{"formula": "clean In0.5Ga0.5As(110)", "case": "Si atom (in Cl5Si2; bonded to 2 Cl and Si, and to As of the surface) of reacted Si2Cl6 (split into Cl5Si2 (on As) and Cl (on Ga)), adsorbate coverage of 0.69 per nm²", "xc": "HSE06 ΔSCF on r2SCAN+rVV10 geometries", "remark": "its lab check passed, but had no case like this; the alloy is an ordered stand-in; other products may be lower", "core-level Si 2p3/2 binding energy (from the vacuum level of the adsorbate-free surface, calibrated to one measured line) [eV]": 106.99}
{"formula": "Ga-Zn-O in the amorphous phase (Ga:Zn at. ratio 5:1)", "case": "Ga atom (neighbours O at 1.83, 1.83, 1.84 and 1.85 Å; nearest metal Ga at 2.79 Å; 3.03 Å from the defect) at interstitial H (charge +1; as a hydroxyl; nearest metals Ga at 2.4 Å, Ga at 2.5 Å, Ga at 2.9 Å, Ga at 3.0 Å and Ga at 3.0 Å)", "xc": "HSE06 ΔSCF on r2SCAN geometries", "remark": "not checked against measurements; a learned potential made the glass; without the cell's charged background, about 0.2 eV higher per unit of positive charge", "core-level Ga 2p binding-energy shift (relative to its element's mean in the defect-free film) [eV]": 0.19}
{"formula": "ZrSSe/PtSe2 heterobilayer (top/bottom) in AbC/AcB stacking, upper layer Se-Zr-S bottom to top", "case": "stacking notation starts at the bottom, capitals mark anions, common in-plane lattice imposed on the layers", "xc": "r2SCAN+rVV10", "remark": "not checked against measurements", "calculated band gap [eV]": 0.59}
{"formula": "one Ni interstitial in phosphorus-doped silica glass with one P per eight Si", "case": "electron chemical potential at midgap", "xc": "r2SCAN+rVV10 on r2SCAN geometries", "remark": "not checked against measurements; the glass is a bond-switching model", "most stable charge state [e]": 1}
{"formula": "a-Hf2Si2O5N2", "case": "reaction Si-N + H2 → Si-H + H-N of one molecule with one Si-N bond, at one 1.71 Å bond picked for a low transition state, with the attacked Si bonded to 2 O and 2 N, and the leaving N to 1 Si and 3 Hf at angles of 84°, 123° and 134° to the bond, in the product", "xc": "r2SCAN+rVV10", "remark": "a learned potential made the glass; other bonds change too; the attacked bond doesn't fully break", "distance from the attacked Si to the leaving N [Å]": 1.81, "distance from the attacked Si to the molecule's attacking H [Å]": 1.74, "distance from the molecule's attacking H to the transferred H [Å]": 3.12, "distance from the leaving N to the transferred H [Å]": 1.04}
{"formula": "bare θ-TaN(0001), ending in Ta", "case": "C atom (in C4H12NSi; bonded to 3 H and N; C-N 1.46 Å) of reacted SiMe2(NMe2)2 (split into C4H12NSi (on Ta) and C2H6N (on Ta)), adsorbate coverage of 1.12 per nm²", "xc": "r2SCAN+rVV10", "remark": "the surface is metastable, as it has a lower form; other products may be lower", "bond length C-H [Å]": 1.10, "height above the adsorbate-free surface's top heavy atom [Å]": 2.9}
{"formula": "the aqueous cleavage of the Si-Si bond of Si(SiH3)F2-SiH3 (a cluster model of silicon) by HF2⁻", "case": "2 further explicit waters, etchant at 1 mol/L, associative path", "xc": "ωB97M-V/SMD//B3LYP-D4", "remark": "this method missed its lab check", "Gibbs energy barrier at 25 °C (largest rise from the reactants or any minimum reached first) [kJ/mol]": 58.8, "log10 of the Eyring rate per bond in s⁻¹ (25 °C, 1 mol/L of etchant)": 2.5, "log10 of the second-order Eyring rate constant per bond in L mol⁻¹ s⁻¹ (25 °C, dilute limit)": 3.3}
{"formula": "oxygen vacancy (V_O) close to the interface between amorphous ZrO2 and amorphous SiO2", "case": "d = 0.6 Å from interface 2 into a-ZrO2, first shell 1 Si / 2 Zr, EF = EV (a-ZrO2), μ ref. O2 molecule", "xc": "HISS", "remark": "one site in one model; includes a wider rearrangement of the stack; not converged with the cell's size; not checked against measurements", "formation energy (charge -1) [eV]": 11.96}
{"formula": "an In dangling bond (backed by two As and one O) near the interface of Al2O3 on In-terminated InAs(001)", "case": "0.7 Å into the InAs from interface 2, the lower cation-terminated (001) face of InAs against Al2O3, total charge 0, reaction: among the atoms of In• + HF, a step that breaks In-As and F-H and forms In-O, In-H and Al-F", "xc": "HISS", "remark": "one path at one site in one model; not checked against measurements", "energy of the initial state relative to the neutral dangling bond alone and HF in the gas [eV]": 0.95}
{"formula": "hexagonal AlCTa2", "sg": "P6_3/mmc, no. 194", "case": "Sn diffusion via vacancies, on the Al sublattice, in a pair with one Al vacancy", "xc": "r2SCAN", "magnetic moment of Sn (in the lowest state) [μB]": 0, "relaxation volume (in the lowest state) [Å³]": 3.4, "shortest Sn-Ta distance (in the lowest state) [Å]": 2.81, "shortest Sn-Al distance (in the lowest state) [Å]": 3.02}
{"formula": "cubic ceria", "case": "Sc on the Ce site, μ_tot(q = 0) = 1 μB, μ_tot(q = -1) = 0 μB", "xc": "DD-r2SCAN", "remark": "such values missed their lab check", "effective phonon energy (charge 0, along the 0/-1 configuration coordinate) [meV]": 31, "relaxation energy (charge -1, from the geometry of charge 0) [eV]": 1.44, "Huang Rhys factor (charge -1, from the geometry of charge 0)": 39, "effective phonon energy (charge -1, along the 0/-1 configuration coordinate) [meV]": 34, "emission width at 0 K (electron capture at charge 0) [eV]": 0.57}
{"formula": "perovskite-type SrZrO3 co-doped on the Zr sublattice with 1 Mg and 2 Ta per 8 formula units", "case": "lowest-energy config. found, stress = 0, SG P-1, pseudocubic a ≤ b ≤ c", "xc": "PBEsol on r2SCAN+rVV10 geometries", "remark": "this method missed its lab check", "optical permittivity along a": 4.62, "optical permittivity along b": 4.61, "optical permittivity along c": 4.63}
{"formula": "V_Ga near the Al2O3/GaN(0001) interface", "case": "Ga-face GaN(0001)/Al2O3, interface no. 1, 3.4 Å on the GaN side", "xc": "HSE06", "remark": "one site in one model; shallow levels aren't counted; the defect moves or rebonds away from this site; includes a wider rearrangement of the stack", "stable charge with the Fermi level at the VBM of GaN [e]": 4, "stable charge with the Fermi level at the CBM of GaN [e]": -3}
{"formula": "clean Cu2O(111)", "case": "C atom (in C3H9Si; bonded to 3 H and Si, and to Cu of the surface) of reacted SiMe3Cl (split into C3H9Si (on Cu and O) and Cl (on Cu)), adsorbate coverage of 0.81 per nm²", "xc": "HSE06 ΔSCF on r2SCAN+rVV10 geometries", "remark": "its lab check passed, but had no case like this; another termination may be more stable; the surface is metastable, as it has a lower form; includes a rearrangement of the slab; other products may be lower", "core-level C 1s binding energy (from the vacuum level of the adsorbate-free surface, calibrated to one measured line) [eV]": 289.81}
{"formula": "(001)-oriented polar orthorhombic Hf0.5Zr0.5O2 (space group Pca2_1) between short-circuited (110)-oriented molybdenum electrodes", "case": "8-cation-layer film, cation-ordered, strained bcc Mo electrodes matching the film, abrupt single domain, cubic fluorite taken as zero polarization, W in place of Mo in the top electrode's first plane, the top interface at the tail of P", "xc": "r2SCAN+rVV10", "remark": "not checked against measurements", "shift of the top interface's electron barrier from the unmodified interface's [eV]": -0.05}
{"formula": "gas-phase ligand exchange TiH2CpCl + SiH4 → TiH3Cp + SiH3Cl", "xc": "ωB97X-D3(BJ)", "reaction entropy at 298 K and 1 bar [J/(mol K)]": 23.1, "zero-point contribution to the reaction enthalpy [kJ/mol]": -3.5}